DFT results

When SnNiPd (space group P21/m) is calculated with r2SCAN, the a-axis length is 3.936 Å, the unit cell dimension b is 3.764 Å, the cell length c is 6.402 Å, the crystallographic density D_x is 10.06 g/cm^3, the average nearest-neighbor distance is 2.603 Å and the lattice parameter β (conventional cell) is 98.94 degrees.